According to PBE, GeSi5 in P3m1 (-2% uniaxial strain along [0001]) has an a-axis lattice constant of 3.911 angstrom, a lattice parameter c of 18.68 angstrom, a D_calc of 2.859 g/cm^3, an average distance from each atom to its closest neighbor of 2.354 angstrom, a minimum first-shell distance around Si of 2.335 angstrom and a longest Si–neighbour distance in the first coordination sphere of 2.394 angstrom.
As measured, unstrained GeTe (R3m) has a density of 6.17 g/cm³ (single crystal, 298 K). As measured, unstrained GeTe (rhombohedral, R3m) has a = 4.164, c = 10.69 Å (298 K, hexagonal axes). At the PBEsol level, alpha-GeTe in R3m (+1.5% biaxial strain in the (0001) plane) shows an a-axis lattice constant of 4.225 angstrom, a lattice parameter c of 10.34 angstrom, a D_calc of 6.238 g/cm^3, an average distance from each atom to its closest neighbor of 2.851 angstrom, a minimum first-shell distance around Ge of 2.851 angstrom and a longest Ge–neighbour distance in the first coordination sphere of 3.137 angstrom.
According to PBE, Ag2CuIn3Sn2 in Pm has an a-axis lattice constant of 5.677 angstrom, a lattice parameter b of 4.461 angstrom, a lattice parameter c of 7.411 angstrom, a D_calc of 7.622 g/cm^3, an average distance from each atom to its closest neighbor of 2.761 angstrom and a β (conventional cell) of 91.40 degrees.
According to PBEsol, N5Nb3V2 in I4/mmm has an a-axis lattice constant of 3.027 angstrom, a lattice parameter c of 21.36 angstrom, a D_calc of 7.644 g/cm^3, an average distance from each atom to its closest neighbor of 2.102 angstrom, a minimum first-shell distance around Nb of 2.137 angstrom and a longest Nb–neighbour distance in the first coordination sphere of 2.253 angstrom.